Simulation summary

compound	space group	method	remark	formation energy [eV/atom]	observed
molybdenum tantalum silicide (MoTaSi2)	R-3m	DFT-PBEsol	-	0.08	-
LiNbO3-type TaLiO3	-	WC	doubtful: it includes the strain energy of another functional's geometry	-2.86	formation enthalpy -1419.2 kJ/mol (hexagonal, 298 K)